Computed values

Y3NiAg2 [P4/mmm] was studied in AM05, where its density of electronic states g(E) within roughly 0.2 eV on either side of the Fermi level equals 0.794 states/eV per atom.

Within GGA-PBEsol, HfNb3N2 [P4mm] (on the lattice of HfW3N2) is found to have a density of electronic states g(E) within roughly 0.2 eV on either side of the Fermi level of 0.595 states/eV per atom, a Voigt–Reuss–Hill shear modulus of 130.1 GPa, an E_VRH of 342.6 GPa, a c11 of 484.8 GPa, a c12 of 227.8 GPa and a c13 of 218.2 GPa.